Simulation summary

## amorphous SiO₂ with 4.1 OH/nm², reaction O-H* + Ru(cymene)(chd) → O-Ru(chd)(cymene·H)* (Ru(cymene)(chd) = (1,3-cyclohexadiene)(p-cymene)ruthenium) at a full inhibitor layer of bis(dimethylamino)dimethylsilane (bound by SiMe2(NMe2)2 + H* → SiC4H12N* + C2H7N; 2.1 per nm²), less one molecule per cell,, 1.45 nm² cell, gas at 10 Pa
transition-state theory on optB88-vdW//r²SCAN+rVV10 results
remark: not checked against measurements; one patch of a glass that a learned potential made; the reference layer relaxed to a lower form; the slab has a lower form; with estimated vibrations
log10 of the surface reaction rate constant relative to the adsorbed state, k in s⁻¹, T = 250 °C: -4.2